First-principles data

| formula | space group | case | theory | remark | result |
|---|---|---|---|---|---|
| brannerite-type V2MgO6 | - | neutral O-site vacancy, 4i site at (0.35, 0, 0.89), O-rich conditions | DFT (r2SCAN) | - | unrelaxed defect formation energy 5.67 eV; change in net magnetisation 0.0 Bohr magnetons |
| orthorhombic Al2O3 | Pbcn, No. 60 | Be-for-Al substitution | r2SCAN with HSE06 band edges | further charges may be stable | no. of unpaired electrons for defect charge +1 0.00; no. of unpaired electrons for defect charge 0 1; no. of unpaired electrons for defect charge -1 0.00 |
| trigonal Ca3SeS2 | P-3m1, No. 164 | Cl-for-S substitution, at the defect's most favorable μ limit | r2SCAN with HSE06 band edges | - | charge-state +1 formation energy (EF at the VB maximum) -2.78 eV; charge-state 0 formation energy (EF at the VB maximum) 0.28 eV |
| cubic Sn2Co21B6 | Fm-3m, No. 225 | neutral B-site vacancy, B-rich | DFT (r2SCAN) | - | formation energy E_f 1.67 eV |
| trigonal Fe2Tl3Cl9 | P-3m1, No. 164 | - | r2SCAN+U+rVV10 | - | net spin moment 0.00 μB/atom |
| monoclinic RuSc2Si2(001) slab | C2/m, No. 12 | Sc-terminated, with Si beneath | DFT (r2SCAN) | - | workfunction 3.74 eV |
| monoclinic ordered BaTe0.5Se2.5(001) slab | Cm, No. 8 | BaSe2-terminated, with Te beneath, from the bulk band edges | r2SCAN+rVV10 | - | CBM depth below vacuum 3.85 eV |
| MgZn2-type Al2Hf(0001) slab | - | Hf-terminated, with Al beneath and, on the other side, terminated by 3 Al, with Hf beneath | DFT (r2SCAN) | - | average surface formation energy 1.70 J/m²; average of the principal surface stresses (mean of both faces, tension positive) 1.7 N/m |